Computed values

At the RPBE//rev-vdW-DF2 level, SiH3CH3 on the Si/Ti-terminated (0001) surface of Ti5Si3 (remark: the same calculation in rev-vdW-DF2 missed its lab check on binding energies; its magnetic state may differ from rev-vdW-DF2's; the program warned about an electronic state) shows a harmonic-oscillator adsorption free energy at 10 Pa, 200 °C of -0.40 eV, a harmonic-oscillator adsorption free energy at 10 Pa, 300 °C of -0.14 eV and a harmonic-oscillator adsorption free energy at 10 Pa, 400 °C of 0.12 eV. According to DFT (r2SCAN), the aluminum-hydrogen pair (Al_{Zr}–H_{i}) in baddeleyite (ZrO2) (charge 0, C1 symmetry, local vibrational mode: the highest of 2, mainly a stretch of O-H) has a fraction of the mode's kinetic energy localized on the defect's H atom of 0.94 and a modal KE fraction (O neighbour, 0.97 Å from defect H) of 0.06. At the optB88-vdW on rev-vdW-DF2 geometries level, an ordered monolayer of the thiol C4H10S (R-SH → RS* + ½ H2, R = butyl) on clean Ag(111) single-crystal surface (5.56 molecules/nm², 2 per cell) (remark: not checked against measurements; without the metal adatoms that real thiolates bind) shows a monolayer formation energy per molecule from the uncoated substrate and the vapor (negative values favorable) of -1.06 eV. At the LAK level, cubic Mg3Ni2Ga (Fd-3m, #227) (r2SCAN-optimized geometry) shows a ρ₀λ product (constant mean free path approximation) of 14.8 ×10⁻¹⁶ Ω m².